Calculated properties

RuVO4 (space group Cmmm) | BLYP (remark: without LO-TO splitting) | highest Γ-point phonon frequency: 674 1/cm
MgAg3 (space group P63/mmc), in the MgCd3 lattice | DFT (PBE) (remark: without LO-TO splitting) | highest Γ-point phonon frequency: 127 1/cm